Calculated properties

| Crystal | Case | Method | Remark | Harmonic wavenumber of the band's lowest mode [cm-1] | Harmonic wavenumber of the band's highest mode [cm-1] |
|---|---|---|---|---|---|
| amorphous SiO<sub>2</sub> with a surface OH density of 4.1 nm⁻² | band of the rock of CH2 bonded to two C (mixed with the rock of CH2 bonded to C and N; the higher in wavenumber of 2 such; 2 modes per cell) at the reacting site after the step O-H* + SiMe3(NC4H8) → O-SiMe2(NC4H8)* + CH4, slab model with a cell area of 1.5 nm² | r2SCAN+rVV10 | such values missed their lab check in r2SCAN+rVV10; one small patch, and a learned potential made the glass; the product may have lower forms | 853 | 885 |